Calculated properties

Compound & System & Method & Remark & Initial-state Ga 1s binding-energy shift (relative to its element's mean in the defect-free film) [eV] & Initial-state Ga 1s binding-energy shift (relative to the same atom without the defect) [eV] \\
\hline
non-crystalline InGaZnO$_4$ & Ga atom (bonded to 5 O; 3.37 Å from the defect) at an O vacancy (charge +2; the missing O was bonded to 2 In and 1 Zn; nearest metals Zn at 2.1 Å, In at 2.2 Å, In at 2.4 Å, Ga at 3.1 Å and Ga at 3.4 Å) & DFT-r2SCAN & not checked against measurements; a learned potential made the glass; without the cell's charged background, about 0.2 eV higher per unit of positive charge; with the core hole its sign may differ & 0.01 & 0.11 \\